Simulation summary

[DFT (PBEsol)] 180° polarization domain wall on the (010) plane of orthorhombic ZrO2 (space group No. 29, Pca2_1), with the tetragonal pattern reversed and the polar layers shifted by half a cell, strained across the polar axis by 0% along a and +3% along b (remark: not checked against measurements): change in polarization across the wall (with oxygen staying in its cation tetrahedron) = 99.2 μC/cm²
[r2SCAN+rVV10] 180° polarization domain wall on the (110) plane of orthorhombic Hf0.5Zr0.5O2 (space group No. 29, Pca2_1), with the tetragonal pattern kept and the polar layers in register, cations ordered in planes that alternate along c (remark: not checked against measurements): change in polarization across the wall (with oxygen staying in its cation tetrahedron) = 107.8 μC/cm², expansion across the wall = 1 pm
[r2SCAN+rVV10] (10-10) 180° domain wall in R3c LiNbO3, X-wall, +1% biaxial strain in the basal plane (remark: not checked against measurements): change in polarization across the wall = 161.7 μC/cm², expansion across the wall = 0 pm, largest Bloch-like polar displacement in the wall = 0.000 Å
[r2SCAN+rVV10] (10-10) 180° domain wall in R3c LiTaO3, X-wall, -2% biaxial strain in the basal plane (remark: not checked against measurements): change in polarization across the wall = 132.2 μC/cm², expansion across the wall = 1 pm, largest Bloch-like polar displacement in the wall = 0.000 Å
[r2SCAN+rVV10] 180° ferroelectric domain wall lying in the (31-40) plane of wurtzite CuBr, IDB* model, kink interval 3½ cells, step mechanism: kink motion (remark: not checked against measurements): change in polarization across the wall = 60.5 μC/cm²